the gas-phase dissociative ionization e⁻ + TaHF3 → TaHF2 + F⁺ + 2 e⁻; B2GP-PLYP-D3(BJ)//ωB97X-D3(BJ) (remark: not checked against measurements; a ground state's spin is unsure); thermochemical onset at 0 K 23.39 eV
tetragonal (P42/nmc) Hf0.5Zr0.5O2 with Ca on 3.12% of the cation sites and compensating vacancies on 1.56% of the O sites, clamped to the polar phase's (001) plane at 0% biaxial strain, in its own lowest orientation, one quasi-random Zr16Hf15CaO63 cell; r²SCAN+rVV10 (remark: this method missed its lab check; functionals disagree widely); orientationally averaged static dielectric constant, clamped cell 63.1; out-of-plane static permittivity at fixed strain, fourfold axis in plane 83.5; smallest eigenvalue of the static εr tensor at zero strain change 19.0; middle principal static relative permittivity at fixed strain 83.4; largest eigenvalue of the static dielectric tensor at fixed strain 87.0